Ta6Cu4Al3 (space group C2/m, monoclinic) | PBE | density 11.90 g/cm³ | energy above competing phases -23 meV/atom | cohesive energy 5.85 eV/atom | states at Fermi level 0.60 per eV per atom
CsMnCrF6 (space group P4_122, tetragonal) | r²SCAN+U | density 3.99 g/cm³ | energy above competing phases 6 meV/atom; vs measured: CsMnCrF6 (cubic, Fd-3m): density 4.08 g/cm³ (pycnometry)
LiHoO2 (space group P3m1, trigonal) | r2SCAN | density 6.54 g/cm³ | energy above competing phases 70 meV/atom
LiSmO2 (space group Pnma, orthorhombic) | PBE | density 5.78 g/cm³ | energy above competing phases 4 meV/atom; vs measured: LiSmO2 (δ, P21/c): density 6.64 g/cm³ (powder, from unit cell)
Ba2Mg2PtZn5 (space group P4mm, tetragonal) | r2SCAN | density 5.96 g/cm³ | cohesive energy 2.36 eV/atom | states at Fermi level 0.58 per eV per atom
Pd6In2B (space group P-3m1, trigonal) | r2SCAN | density 10.70 g/cm³ | energy above competing phases 29 meV/atom | cohesive energy 4.45 eV/atom | states at Fermi level 0.28 per eV per atom
KZnSb (space group P6_3/mmc, hexagonal) | r2SCAN | density 4.02 g/cm³ | energy above competing phases -106 meV/atom
U5CN3 (space group R3m, rhombohedral) | r2SCAN | density 14.71 g/cm³ | cohesive energy 6.44 eV/atom | states at Fermi level 1.08 per eV per atom
Sr2CrRuO6 (space group R-3, rhombohedral) | r²SCAN+U+rVV10 | density 6.04 g/cm³ | energy above competing phases -68 meV/atom
Ba3Pd2Ag4Ge6 (space group I4/mmm, tetragonal) | r2SCAN | density 7.37 g/cm³ | energy above competing phases 32 meV/atom | cohesive energy 3.74 eV/atom | states at Fermi level 0.35 per eV per atom
CsFeTiO4 (space group Ima2, orthorhombic) | r2SCAN | density 3.67 g/cm³ | energy above competing phases 5 meV/atom | cohesive energy 5.52 eV/atom
cesium hexachlororhenate (space group Fm-3m, cubic) | r2SCAN | density 3.96 g/cm³ | energy above competing phases -177 meV/atom | cohesive energy 3.51 eV/atom
ordered TeBr0.5Cl0.5 (space group C2/m, monoclinic) | r²SCAN+D4 | density 4.76 g/cm³ | energy above competing phases 24 meV/atom
TaSiI3Cl5 (space group Pm, monoclinic) | r²SCAN+rVV10 | density 3.73 g/cm³ | energy above competing phases 36 meV/atom | cohesive energy 3.54 eV/atom
KAgPdBr6 (space group R3, rhombohedral) | r²SCAN+rVV10 | density 4.95 g/cm³ | energy above competing phases 37 meV/atom | cohesive energy 2.64 eV/atom
Ta5VS4 (space group Aem2, orthorhombic), no spin | r²SCAN+rVV10 | density 10.26 g/cm³ | cohesive energy 6.76 eV/atom
Li2TlBO3 (space group P-1, triclinic) | r2SCAN | density 4.82 g/cm³ | energy above competing phases 26 meV/atom | cohesive energy 4.92 eV/atom
BaMgTiO4 (space group Cc, monoclinic) | PBE | density 3.83 g/cm³ | energy above competing phases 34 meV/atom | cohesive energy 5.97 eV/atom
KNiInF6 (space group P-31c, trigonal) | r²SCAN+U | density 3.71 g/cm³ | energy above competing phases 28 meV/atom
SrPb2TeO6 (space group R-3, rhombohedral) | r2SCAN | density 7.79 g/cm³ | energy above competing phases 7 meV/atom | cohesive energy 4.36 eV/atom
Ba2CrOsO6 (space group P-6m2, hexagonal) | r2SCAN | density 7.56 g/cm³ | energy above competing phases 19 meV/atom | cohesive energy 5.66 eV/atom
vanadium(III) bromide (space group C2/m, monoclinic) | r²SCAN+U+rVV10 | density 4.36 g/cm³; vs measured: VBr3 (BiI3 type, R-3): density 4.2 g/cm³ (298 K, pycnometer)
orthorhombic calcium hafnate | r2SCAN | density 6.97 g/cm³ | energy above competing phases -38 meV/atom | cohesive energy 7.05 eV/atom
Li10Ti3Si2O15 (space group Cmc2_1, orthorhombic) | r2SCAN | density 2.68 g/cm³ | energy above competing phases 46 meV/atom | cohesive energy 5.50 eV/atom
La2CoH2 (space group I4/mmm, tetragonal) | PBE | density 6.36 g/cm³ | energy above competing phases 144 meV/atom | cohesive energy 3.88 eV/atom | states at Fermi level 0.47 per eV per atom
PrFe2Si2 (space group I4/mmm, tetragonal), no spin | r2SCAN | density 6.47 g/cm³ | states at Fermi level 0.597 per eV per atom
CsCu3O2 (space group P-3m1) | r2SCAN | density 4.68 g/cm³ | energy above competing phases -15 meV/atom | cohesive energy 3.83 eV/atom
DyPt2Sb (space group Pnma, orthorhombic) | PBE | density 13.43 g/cm³ | states at Fermi level 0.23 per eV per atom
Li4Fe4MoO10 (space group C2/m, monoclinic) | r²SCAN+U | density 4.57 g/cm³ | energy above competing phases 56 meV/atom
Ag3CoF6 (space group P2_1/c, monoclinic) | r²SCAN+U | density 6.03 g/cm³
RbAc2AsS2 (space group P-3m1, trigonal) | r²SCAN+rVV10 | density 5.74 g/cm³ | energy above competing phases 4 meV/atom | cohesive energy 5.00 eV/atom
Yb2Pt2Br (space group R-3m, rhombohedral) | r2SCAN | density 10.57 g/cm³ | energy above competing phases 176 meV/atom | cohesive energy 4.64 eV/atom | states at Fermi level 0.80 per eV per atom